Ba8MgZn2 (C2/m)
functional: r²SCAN
total magnetic moment per atom: 0.1 μ_B/atom

La5Sc4 (I4/mmm)
functional: r²SCAN
total magnetic moment per atom: 0.3 μ_B/atom

Mn2GeS4 (Fd-3m)
functional: r²SCAN
total magnetic moment per atom: 0.0 μ_B/atom

Lu2PuO6 (Immm)
functional: r²SCAN+U
total magnetic moment per atom: 0.0 μ_B/atom

Ta7Cr6 (R-3m)
functional: r²SCAN
total magnetic moment per atom: 0.0 μ_B/atom

Li5IrO5 (C2/m)
functional: r²SCAN
total magnetic moment per atom: 0.0 μ_B/atom

Sr6Al2Sn (Immm)
functional: r²SCAN
total magnetic moment per atom: 0.1 μ_B/atom

Pd3Pt3Zn (P6_3/m)
functional: r²SCAN
total magnetic moment per atom: 0.2 μ_B/atom